Simulation summary

Q: What does HSE06 give for Sb on In's site in amorphous In2O3 (remark: this method missed its lab check; a learned potential made the glass)?
A: The spread (1σ) across sites of the vertical defect level above E<sub>v</sub> for charge 0 to +1 is 0.26 eV.

Task: estimate the HSE06 result for fluorine at an interstitial site in amorphous SiO<sub>2</sub> (remark: this method missed its lab check; a learned potential made the glass; HSE06 spreads holes too much in silica; only 3 of 6 sites gave a value).
Answer: spread (1σ) across sites of the vertical defect level above E<sub>v</sub> for charge 0 to -1 0.56 eV